Simulation summary

MoPdAg2 in P4/nmm, No. 129 by PET-MAD, harmonic, on a structure that the potential relaxed and DFT didn't -> MLIP-predicted lowest ω_opt(Γ) (< 0 if imaginary) 6 cm⁻¹, maximum phonon frequency at Γ from a machine-learned interatomic potential (no NAC) 225 cm⁻¹, lowest phonon frequency at cell-doubling wavevectors from a machine-learning potential (negative if imaginary) -22 cm⁻¹, most negative phonon frequency (MLIP, 0 if no imaginary modes) -22 cm⁻¹, highest phonon frequency from a machine-learned interatomic potential 240 cm⁻¹
Mn3ZrS5 in C2/m, No. 12 by r2SCAN+rVV10 -> ΔEf -1.32 eV per atom
WFeB in Pnma, No. 62 by r2SCAN -> modulus of rigidity (G) 177 GPa, Young's modulus 440 GPa
Cu2Ti2O5 in P-1, No. 2 by r2SCAN -> theoretical density 4.67 g/cm^3, decomposition energy ΔEd (compound minus competing phases) 37 meV per atom, cohesive energy 5.84 eV per atom